compound, case, functional, remark, calculated doping-induced change in the separation of the host-like conduction and valence band edges [eV]
heavily lanthanum-doped In2O3 (Ia-3) with 6.25% indium-site substitution (1.9×10²¹ cm⁻³), "periodic array of neutral dopants, site beside 6 O, at the undoped r2SCAN lattice, site symmetry 2, no spin-orbit coupling", r2SCAN meta-GGA, "the same calculation in HSE06 missed its lab check; another form is close in energy, and other methods may prefer it; other states lie between the host-like edges", 0.293
GaAs (F-43m) with Cd on 3.7% of the Ga sites (8.1×10²⁰ cm⁻³), "periodic array of neutral dopants, at the undoped r2SCAN lattice, no spin-orbit coupling", r2SCAN meta-GGA, the same calculation in HSE06 missed its lab check, -0.096
InGaZnO4 (space group R3m) doped with 3.1×10²¹ cm⁻³ W on 25% of the Ga sites, "crystal with Ga and Zn in separate layers, periodic array of neutral dopants, at the undoped r2SCAN lattice, site symmetry m, no spin-orbit coupling", HSE06 on r2SCAN geometries, "this method missed its lab check; another form is close in energy, and other methods may prefer it; dopant states pin the Fermi level, so the carrier count is an estimate", -0.173
In-site-doped InAs (F-43m) with 5.6×10²⁰ B atoms per cm³ (3.12% of that sublattice), "periodic array of neutral dopants, at the undoped r2SCAN+rVV10 lattice, no spin-orbit coupling", TASK on r2SCAN geometries, the same calculation in HSE06 missed its lab check, -0.151
"Ta-doped InGaZnO4 (R3m, 6.25% of In sites, 7.7×10²⁰ cm⁻³)", "crystal with Ga and Zn in separate layers, periodic array of neutral dopants, at the undoped r2SCAN lattice, no spin-orbit coupling", r2SCAN meta-GGA, the same calculation in HSE06 missed its lab check, -0.030
crystalline Si3Ge (P-4m2) with 2.5×10²⁰ cm⁻³ of As impurities at 0.694% Si-site occupancy, "ordered alloy, periodic array of neutral dopants, site beside 2 Si and 2 Ge, at the undoped r2SCAN lattice, site symmetry mm2, no spin-orbit coupling", TASK on r2SCAN geometries, "the same calculation in HSE06 missed its lab check; another form is close in energy, and other methods may prefer it", -0.016
Ga-site-doped GaAs (F-43m) with 6.9×10²⁰ Sn atoms per cm³ (3.12% of that sublattice), "periodic array of neutral dopants, at the undoped r2SCAN lattice, no spin-orbit coupling", TASK on r2SCAN geometries, the same calculation in HSE06 missed its lab check, -0.082
Ga-site-doped GaAs (F-43m) with 3.4×10²⁰ Zn atoms per cm³ (1.56% of that sublattice), "periodic array of neutral dopants, at the undoped r2SCAN lattice, no spin-orbit coupling", LAK on r2SCAN geometries, the same calculation in HSE06 missed its lab check, -0.025
InGaZnO4 (space group R3m) doped with 3.1×10²¹ cm⁻³ Sr on 25% of the Zn sites, "crystal with Ga and Zn in separate layers, periodic array of neutral dopants, at the undoped r2SCAN lattice, no spin-orbit coupling", r2SCAN meta-GGA, the same calculation in HSE06 missed its lab check, 0.434
"heavily aluminum-doped InAs (F-43m, 1.1×10²¹ dopant atoms/cm³ on 6.25% of the indium sites)", "periodic array of neutral dopants, at the undoped r2SCAN+rVV10 lattice, no spin-orbit coupling", LAK on r2SCAN geometries, the same calculation in HSE06 missed its lab check, 0.049
P63mc phase of ZnO incorporating 2.6×10²¹ Mo atoms per cm³ in place of 6.25% of its Zn atoms, "periodic array of neutral dopants, at the undoped r2SCAN lattice, no spin-orbit coupling", HSE06 on r2SCAN geometries, this method missed its lab check; its carriers are neither clearly free nor bound, -0.180
Si (Fd-3m) substitutionally doped with 1.5×10²¹ cm⁻³ N (3.12 at.%), "periodic array of neutral dopants, at the undoped r2SCAN lattice, site symmetry 3m, no spin-orbit coupling", r2SCAN meta-GGA, "not checked against measurements; another form is close in energy, and other methods may prefer it; other states lie between the host-like edges", 0.064
"Ge-doped GaN (P63mc, 2.08% of Ga sites substituted, 9.2×10²⁰ cm⁻³)", "periodic array of neutral dopants, at the undoped r2SCAN lattice, no spin-orbit coupling", TASK on r2SCAN geometries, the same calculation in HSE06 missed its lab check, -0.062
P42/mnm SnO2 with [Mo_Sn] = 1.7×10²¹ cm⁻³ (6.25% of Sn sites), "periodic array of neutral dopants, at the undoped r2SCAN lattice, no spin-orbit coupling", HSE06 on r2SCAN geometries, this method missed its lab check; other states lie between the host-like edges, 0.214
InGaZnO4 (R3m) with Hf on 6.25% of the Ga sites (7.7×10²⁰ cm⁻³), "crystal with Ga and Zn in separate layers, periodic array of neutral dopants, at the undoped r2SCAN lattice, no spin-orbit coupling", LAK on r2SCAN geometries, the same calculation in HSE06 missed its lab check, 0.054
"Si:Ga (Fd-3m, [Ga] = 7.7×10²⁰ cm⁻³, 1.56% of Si sites)", "periodic array of neutral dopants, at the undoped r2SCAN lattice, no spin-orbit coupling", TASK on r2SCAN geometries, the same calculation in HSE06 missed its lab check, -0.075